Computed values

Crystal; Space group; Functional; Volume [Å³/atom]
Ni₆Rh₃Sb₇Te₅; P31m, trigonal; r²SCAN; 20.5